DFT results

Compound  Symmetry  Case  Functional  Remark  Result
Ge  -  nearest-neighbor N_Ge–C_Ge pair, at the measured lattice, charge -2, spin 1/2, about C1 symmetry, nucleus: Ge with 4 Ge at 2.45 to 2.48 Å, 4.32 Å from the atom with the most spin  HSE06  probably depends on the cell's size  net spin on the atom (in its Voronoi cell) 0.036 electrons; net s spin on the atom (in its PAW sphere) 0.003 electrons; net p spin on the atom (in its PAW sphere) 0.020 electrons; net d spin on the atom (in its PAW sphere) 0.001 electrons
HfO2  Pca21  nearest-neighbor Ti_Hf–C_O pair, charge +1, spin 1/2, on the O site with 3 Hf at a mean 2.10 Å, about C1 symmetry, nucleus: Hf with 7 O at 2.09 to 2.27 Å, 3.11 Å from the atom with the most spin  DD-PBE0 on HSE06 geometries  this charge is never the stable one; the electron may be partly the host's own  net spin on the atom (in its Voronoi cell) 0.009 electrons
InP  -  nearest-neighbor P_In–Mg_In pair, charge 0, spin 1/2, about C1 symmetry, nucleus: P with 1 P at 2.27 Å and 3 In at 2.61 to 2.65 Å, 4.05 Å from the atom with the most spin  HSE06  -  net spin on the atom (in its Voronoi cell) 0.074 electrons; net s spin on the atom (in its PAW sphere) 0.005 electrons; net p spin on the atom (in its PAW sphere) 0.029 electrons; net d spin on the atom (in its PAW sphere) 0.002 electrons
corundum (Al2O3)  -  point defect Pt_Al, charge +2, spin 1/2, about C1 symmetry, nucleus: Pt with 6 O at 1.90 to 1.98 Å, part of the defect and with the most spin  r²SCAN on HSE06 geometries  -  net spin on the atom (in its Voronoi cell) 0.335 electrons
GaAs  -  nearest-neighbor Te_As–O_As pair, charge +1, spin 1/2, about C1 symmetry, nucleus: Ga with 4 As at 2.45 Å, 4.05 Å from the atom with the most spin, the lower in isotropic coupling's size of 2 such  DD-PBE0 on HSE06 geometries  this charge is never the stable one  net spin on the atom (in its Voronoi cell) 0.023 electrons
ordered Hf0.5Zr0.5O2  Pc  nearest-neighbor Y_Zr–La_Hf pair, polar orthorhombic phase, Hf and Zr in alternate (001) planes, charge -1, spin 1/2, about C1 symmetry, nucleus: La with 8 O at 2.22 to 3.07 Å, part of the defect, 4.71 Å from the atom with the most spin  r²SCAN on HSE06 geometries  this charge is never the stable one; the defect's images may have set the spin's place  net spin on the atom (in its Voronoi cell) 0.011 electrons
4H-SiC  P63mc  pair made of a vanadium atom occupying a Si lattice site and a F atom occupying a C lattice site, 4H polytype, charge +2, spin 1, on the hexagonal site of C and the quasi-cubic site of Si, about C1 symmetry, nucleus: F with 1 Si at 1.86 Å and 1 V at 2.06 Å, part of the defect, 2.06 Å from the atom with the most spin  r²SCAN on HSE06 geometries  -  net spin on the atom (in its Voronoi cell) 0.053 electrons
HfSiO4  I41/amd  F on O's site next to F on O's site, charge +1, spin 1/2, about C2 symmetry, nucleus: Hf with 8 O at 2.11 to 2.31 Å, 5.52 Å from the atom with the most spin, mean of 2 alike  PBEsol on HSE06 geometries  this charge is never the stable one  net spin on the atom (in its Voronoi cell) 0.001 electrons
rutile TiO2  P42/mnm  point defect Ir_Ti, charge +3, spin 1, about D2h symmetry, nucleus: Ti with 6 O at 1.84 to 2.10 Å, 3.08 Å from the atom with the most spin, mean of 2 alike  r²SCAN on HSE06 geometries  the ground state is unsure  net spin on the atom (in its Voronoi cell) 0.006 electrons
wurtzite GaN  P63mc  Sc on Ga's site next to interstitial N, charge 0, spin 1/2, about C1 symmetry, nucleus: Sc with 5 N at 2.01 to 2.16 Å, part of the defect, 2.01 Å from the atom with the most spin  PBEsol on HSE06 geometries  -  net spin on the atom (in its Voronoi cell) 0.001 electrons
monoclinic ZrO2  P21/c  Cl on O's site next to Si on Zr's site, charge 0, spin 1/2, on the O site with 3 Zr at a mean 2.09 Å, about C1 symmetry, nucleus: Si with 5 O at 1.72 to 1.86 Å and 1 Cl at 2.35 Å, part of the defect, 4.67 Å from the atom with the most spin  r²SCAN on HSE06 geometries  this charge is never the stable one  net spin on the atom (in its Voronoi cell) 0.000 electrons
GaP  -  nearest-neighbor Zn_Ga–Cd_Ga pair, charge -1, spin 1/2, about Cs symmetry, nucleus: P with 4 Ga at 2.36 to 2.37 Å, 7.55 Å from the atom with the most spin  DD-PBE0 on HSE06 geometries  -  net spin on the atom (in its Voronoi cell) 0.027 electrons